TiCoSi (Pnma)
functional: DFT-r2SCAN
heat of formation: -0.76 eV/atom

CsAlS3 (P21/c)
functional: DFT-HSE06
computed minimum direct band gap: 3.81 eV

AlSiCN (P3m1)
functional: DFT-PBEsol
heat of formation: -0.83 eV/atom

In12PaSb3O28 (C2/m)
functional: DFT-HSE06
atomic volume: 12.4 Å³ per atom

Mg3IrO6 (R-3)
functional: DFT-r2SCAN
heat of formation: -2.07 eV/atom

ZnBeSi2N4 (I-4)
functional: r2SCAN+rVV10
elongation of the equilibrium crystal habit: 1.03
ECS flatness: 1
Wulff area fraction of the main facet family: 62 %
Wulff-averaged surface energy: 2.75 J/m^2
formation energy E_f of 5 nm NPs: -0.984 eV/atom
equilibrium morphology sphericity: 0.91

Lu2Mo3O12 (Pbcn), neutral Mo vacancy, Mo-rich
functional: DFT-r2SCAN
energy of formation: 12.26 eV

W2Mo3 (I4/mmm), (001) surface
functional: DFT-r2SCAN
electron work function: 3.78 eV